DFT results

formula  case  method  remark  lower bound on log₁₀(r_TiN(100)/r_SiOCH) at 150 °C  lower bound on log₁₀(r_TiN(100)/r_SiOCH) at 250 °C  lower bound on log₁₀(r_TiN(100)/r_SiOCH) at 350 °C  upper limit of the base-10 logarithm of the uptake rate on TiN(100) relative to SiOCH at 150 °C  upper limit of the base-10 logarithm of the uptake rate on TiN(100) relative to SiOCH at 250 °C  upper limit of the base-10 logarithm of the uptake rate on TiN(100) relative to SiOCH at 350 °C
bare TiN(100) versus methylated amorphous SiO2 (a model of SiOCH), with 2.8 Si-CH3 and 1.4 OH per nm²  initial uptake of bis(ethylcyclopentadienyl)ruthenium after the inhibitor trimethoxy(phenyl)silane (100 Pa; a layer with a one-molecule gap in each cell wherever it stays), precursor at 10 Pa  transition-state theory on optB88-vdW//r2SCAN+rVV10 (no better than guessing on published processes)  r2SCAN+rVV10 missed its lab check on sticking probabilities; first steps on ideal surfaces, not a film's selectivity; one patch of a glass that a learned potential made; the limits are for a further step that takes 1 s or no time; the slab may have a lower form; this approach missed its lab check on selectivity; uptake on SiOCH may be too high; uptake on TiN(100) is rough  12.6  8.8  6.6  18.1  11.1  8.6